Ca2SnI6 (space group R-3m)
functional: LDA
computed bandgap energy: 2.1 eV

hexagonal Hf6NiBi2 (space group P-62m, #189)
functional: r2SCAN
calculated density: 13.39 g/cc
mean nearest-neighbour distance: 2.828 Å
unit-cell parameter a: 7.768 Å
lattice parameter c: 3.672 Å
average first-shell bond length around the Hf site: 2.731 Å

orthorhombic Co6Sn5Al (space group Cmmm, #65)
functional: HSE06
magnetization M: 0.5 μ_B/atom

BaSrCa2Zn2N4 (space group Amm2)
functional: HSE06
computed lowest direct bandgap: 1.418 eV

tetragonal Li2MnCl4 (space group I-4, #82)
functional: HSE06
computed bandgap energy: 5.8 eV

VPt2Se3Te3 (space group Cm)
functional: MS1
magnetization M: 0.2 μ_B/atom

orthorhombic SiCP2 (space group Pmn21, #31)
functional: r²SCAN+D3(BJ)
calculated density: 2.914 g/cc
mean nearest-neighbour distance: 1.888 Å
unit-cell parameter a: 3.221 Å
b lattice parameter: 5.495 Å
lattice parameter c: 6.569 Å

tetragonal La2Ir3GaSi4 (space group P-4m2, #115), pressure: 3 GPa
functional: PET-MAD-S 1.6 (machine-learned potential)
average volume per atom: 18 Å³ per atom

orthorhombic Hf3NbCN2 (space group Imm2, #44), uniaxial strain ε = -1% along [001]
functional: SOGGA11
average volume per atom: 13 Å³ per atom

monoclinic TiSnS2Se2 (space group Cm, #8)
functional: r²SCAN+D3(BJ)
average volume per atom: 23 Å³ per atom

orthorhombic Ir6LiAl5 (space group Cmmm, #65), uniaxial strain ε = +0.5% along [001]
functional: PBEsol
density of states within about 0.4 eV of the Fermi energy: 0.206 states/eV per atom
uniaxial stress (tension positive): 1.623 GPa

cubic gallium antimonide
functional: rev-vdW-DF2
average volume per atom: 30 Å³ per atom